Computed values

[r2SCAN] hydrogen interstitial defect in amorphous In-Ga-Zn oxide of metal composition In:Ga:Zn = 1:2:1, -1 charge state, H–Zn and H–Ga bond lengths 1.65 and 1.81 Å, shortest H···O distance 2.43 Å (remark: a learned potential made the glass; this method's wavenumbers just missed their lab check): highest harmonic wavenumber of H = 1566 cm-1, Bader charge of H = -0.47 e
[r2SCAN] InGaZnO4 (amorphous, quench rate = 3 K/ps), In atom (bonded to 6 O; 2.83 Å from the defect) at an O vacancy holding two H (charge +2; as one H on metal and a hydroxyl; the missing O was bonded to 1 In, 1 Ga and 2 Zn; nearest metals Ga at 1.9 Å, Zn at 2.1 Å, Zn at 2.5 Å, In at 2.6 Å and Ga at 3.5 Å) (remark: not checked against measurements; a learned potential made the glass; includes a lasting rearrangement of the glass; without the cell's charged background, about 0.2 eV higher per unit of positive charge; with the core hole its sign may differ): initial-state In 1s binding-energy shift (relative to its element's mean in the defect-free film) = -0.05 eV, initial-state In 1s binding-energy shift (relative to the same atom without the defect) = 0.34 eV